Simulation summary

[r2SCAN] IrSi/Si (001) contact: interfacial energy = 1.26 J/m2
[r²SCAN+rVV10 with HSE06 band edges] orthorhombic SrZrO3 (010) covered by tetragonal Mo2N (001) (remark: this method failed a lab check: a barrier's change between two metals on one substrate): barrier height Φ_Bn = 1.43 eV, barrier height Φ_Bp = 3.87 eV
[r2SCAN] 4H-SiC channel with an amorphous Mg0.9Y0.1O1.05 dielectric (remark: a learned potential made the glass): insulator mass density ρ = 3.203 g/cm^3, electronic contribution to the insulator's dielectric constant = 3.020
[r²SCAN+rVV10] monoclinic TiS3 (001) on a cubic InP (110) substrate: work of separation = 0.29 J/m2, closest atomic contact across the interface = 3.33 Å, dipole potential step across the interface = -0.08 eV
[r²SCAN+rVV10 with HSE06 band edges] Hf(0001) on Sc2O3(110) (bixbyite structure): barrier height Φ_Bn = 0.99 eV
[r²SCAN+rVV10 with HSE06 band edges] cubic BP (110) on cubic YNiSb (110): valence band lineup (film measured from the substrate) = -0.32 eV, conduction band lineup (film measured from the substrate) = 1.23 eV
[r²SCAN+rVV10 with HSE06 band edges] cubic RbMnF3 (100) on tetragonal Sr2ZnN2 (001): valence band lineup (film measured from the substrate) = -2.44 eV, conduction band lineup (film measured from the substrate) = 1.43 eV
[HSE06] Ti5Si3(0001)/Si(111) interface with In substituted for Si, 1.95×10¹⁴/cm² (remark: another sort of site lies lower; the contact is strongly strained; an idealized interface; the same calculation in r2SCAN failed its lab check): ΔE vs. main interface site (Si site, Si interior) = 1.77 eV, substitutional impurity energy in the third atomic plane of silicon, referenced to the principal interface site = 1.14 eV, E(Si site, 2nd atomic layer of Si) − E(main interface site) = 0.00 eV, energy at the Si site in bulk Ti5Si3 relative to the main interface site = 1.93 eV
[r²SCAN+rVV10 with HSE06 band edges] P-4m2 CdZnTe2(100) [zincblende (110)] on Pnma GeS(001): valence band lineup (film measured from the substrate) = -0.09 eV, conduction band lineup (film measured from the substrate) = -0.25 eV
[HSE06] C substituting for Si at the Ag(111)/Si(111) interface, 1.95×10¹⁴/cm² (remark: an idealized interface; the same calculation in r2SCAN failed its lab check): solute segregation energy ΔE_seg referenced to a bulk-like site in Si = -0.16 eV, change in electron barrier height upon doping = -0.08 eV
[r²SCAN+rVV10] AgMg (110)/Ti-ended 211 MAX-type Ti2AlC (0001): work of separation = 3.05 J/m2, work of adhesion (limited to the metal's work of cohesion) = 2.18 J/m2, equilibrium wetting angle θ_eq = 0 deg, equilibrium interfacial distance d_0 = 2.50 Å
[r²SCAN+rVV10] cubic V3Sb (100) on a tetragonal MgF2 (110) substrate (remark: this method failed a lab check: work of separation): work of separation = 0.60 J/m2
[r²SCAN with HSE06 band edges] Ta2Se/GaN (10-10) contact (remark: this method failed its lab check): barrier height Φ_Bn = 0.11 eV, barrier height Φ_Bp = 3.04 eV
[r²SCAN+rVV10] I-4 ZnGa2Te4(100) on Ia-3d Y3Al5O12(100): work of separation = 0.57 J/m2, closest atomic contact across the interface = 1.76 Å, dipole potential step across the interface = 0.39 eV
[r²SCAN+rVV10 with HSE06 band edges] Mg (0001)/fluorite-type CaF2 (111): barrier height Φ_Bn = 2.29 eV
[HSE06 + SOC] InAlAs (In fraction 0.9375)/Hg0.5Mg0.5S0.25Se0.4375Te0.3125 heterojunction on a (110) GaSb substrate (remark: this method failed a lab check: barrier for electrons): conduction band lineup (second layer measured from the first layer) = 0.295 eV
[r²SCAN with HSE06 band edges] Ta2C/Cd2SeTe (001) contact (remark: this method failed its lab check): barrier height Φ_Bn = -0.03 eV, barrier height Φ_Bp = 1.13 eV
[HSE06] ZrSi(001)/Si(111) interface with B substituted for Si, 1.95×10¹⁴/cm² (remark: a nearly equal site gives another shift; the contact is strongly strained; the reference site may not be converged; a lone dopant may differ; an idealized interface; the same calculation in r2SCAN failed its lab check): solute segregation energy ΔE_seg referenced to a bulk-like site in Si = -0.86 eV, interface segregation energy with respect to a bulk-like site in ZrSi = -0.58 eV, partition energy in ZrSi relative to Si = -0.28 eV
[HSE06 + SOC] AlGaN (Al fraction 0.25)/GaN heterojunction on a (0001) ZnO substrate: conduction band lineup (second layer measured from the first layer) = -0.271 eV, computed energy gap of the first layer = 3.445 eV, computed energy gap of the second layer = 3.036 eV [measured: the interface of GaN with Al0.25Ga0.75N: conduction band offset 0.36 eV (in size)]
[r²SCAN+rVV10 with HSE06 band edges] P4/mmm TiAl(001) on Ia-3 Lu2O3(100) (remark: this method failed a lab check: a barrier's change between two metals on one substrate): barrier height Φ_Bn = 2.15 eV, barrier height Φ_Bp = 3.56 eV
[HSE06] P in place of N at the interface of In0.25Ga0.75N on GaN(0001), 2.85×10¹⁴ per cm²: interface segregation energy with respect to a bulk-like site in GaN = -0.40 eV, interface segregation energy with respect to a bulk-like site in In0.25Ga0.75N = -0.13 eV, ΔE for solute transfer (bulk GaN → bulk In0.25Ga0.75N) = -0.26 eV, shift of the VBO and CBO (In0.25Ga0.75N − GaN) = -0.15 eV
[r²SCAN+rVV10 with HSE06 band edges] Ir (001)/zircon-type HfSiO4 (101): barrier height Φ_Bn = 3.88 eV
[r²SCAN+rVV10] cubic ZrO2 (110) (distorted by relaxation) on a cubic Ag (110) substrate (remark: an idealized interface; this method failed its lab check): inverse areal capacitance of the interface with ions held fixed = 1.6 m²/F, ΔEOT (frozen ions) = 0.5 Å
[r²SCAN+rVV10] Pt (111)/MnP-type NiGe (111): equilibrium interfacial distance d_0 = 1.85 Å
[r²SCAN+rVV10] tetragonal TiAl (110) on a hexagonal Hf2S (0001) substrate: work of separation = 3.58 J/m2, closest atomic contact across the interface = 2.80 Å, contact potential difference = -0.30 eV
[r²SCAN+rVV10 with HSE06 band edges] orthorhombic YCuS2 (101) on tetragonal SnO (001): valence band lineup (film measured from the substrate) = -1.26 eV, conduction band lineup (film measured from the substrate) = 1.14 eV
[r²SCAN+rVV10] W(110) on VN(001) (rock salt structure): work of separation = 3.08 J/m2, work of adhesion (limited to the metal's work of cohesion) = 3.08 J/m2, equilibrium wetting angle θ_eq = 102 deg, equilibrium interfacial distance d_0 = 1.92 Å
[r²SCAN+rVV10] F-43m ZnS(110) on Cmcm CaPtO3(110): work of separation = 1.62 J/m2, closest atomic contact across the interface = 1.97 Å, dipole potential step across the interface = -0.29 eV
[HSE06] TiSi(010)/Si(110) interface with S substituted for Si, 1.59×10¹⁴/cm² (remark: an idealized interface; the same calculation in r2SCAN failed its lab check): change in electron barrier height upon doping = -0.05 eV
[r²SCAN+rVV10] Pbam Bi2Al4O9(100) on Pm-3m Ca3PN(110): work of separation = 2.11 J/m2, closest atomic contact across the interface = 2.09 Å, dipole potential step across the interface = 0.33 eV
[HSE06 + SOC] CdSSe (Se fraction 0.9375)/ZnTe heterojunction on a (001) GaSb substrate: conduction band lineup (second layer measured from the first layer) = 1.350 eV, valence band lineup (first layer measured from the second layer) = -0.803 eV, computed energy gap of the first layer = 1.412 eV, computed energy gap of the second layer = 1.959 eV
[r²SCAN+rVV10 with HSE06 band edges] tetragonal MgGeP2 (110) covered by tetragonal MoSi2 (001) (remark: this method failed a lab check: a barrier's change between two metals on one substrate): barrier height Φ_Bn = 0.97 eV, barrier height Φ_Bp = 1.12 eV